Calculations on the gas-phase protolysis Pt(CH3)2(cod) + H2O2 → Pt(CH3)(OOH)(cod) + CH4 (cod: 1,5-cyclooctadiene) with ωB97X-D3(BJ) yield a change in entropy from reactants to products at 298 K and 1 bar of -22.2 J/(mol K) and a zero-point vibrational energy contribution to the heat of reaction of -1.4 kJ/mol.